A sheet of SnSb2Se2Te2 (+3.2% uniaxial strain along a shortest lattice vector) was studied in r²SCAN (remark: doubtful), where its ionization potential equals 4.70 eV.

Within PBE0@PBE, a 2D sheet of Bi5SbSeTe8 is found to have an ionization potential of 5.80 eV.

Within rSCAN, a 2D sheet of ordered InSe0.5S0.5 (remark: doubtful) is found to have an ionization potential of 6.55 eV.

Within PBE, a 2D sheet of HfS4Se2Sn2 (+2.4% in-plane biaxial strain) (remark: doubtful) is found to have an ionization potential of 6.53 eV.

Within PBEsol, a 2D sheet of molybdenum selenide (MoSe2) is found to have an ionization potential of 5.36 eV.

Within HSE06@PBE, a 2D sheet of ordered PbS0.5Se0.5 (lattice parameters set to Sn2SSe values) (remark: doubtful: the k-points may have missed a band edge, or a crossing of bands) is found to have an ionization potential of 4.35 eV.

A 2D sheet of yttrium chloride (YCl3) was studied in PBE, where its ionization potential equals 8.31 eV.

Within PBEsol, a 2D sheet of GeSe is found to have an ionization potential of 4.27 eV.